Compound & Space group & Method & Remark & Energy relative to the I$\bar{4}$2m ordering [meV atom⁻¹] \\
\hline
ZrHf$_3$O$_8$ & P$\bar{1}$ & PW91 & doubtful: it includes the strain energy of another functional's geometry & -0.195 \\
cadmium indium selenide (CdIn$_2$Se$_4$) & C2 & WC & doubtful: it includes the strain energy of another functional's geometry & 0.279 \\
Ru$_2$PbBaO$_6$ & P4$_2$/mcm & DFT (PBE) & doubtful: it includes the strain energy of another functional's geometry & 4.516 \\
Al$_2$BiLaO$_6$ & P4$_2$/mcm & AM05 & doubtful: it includes the strain energy of another functional's geometry & 1.964 \\
Zn$_3$MgO$_4$ & Pmm2 & rigid-ion Morse (force field) & - & 0.230 \\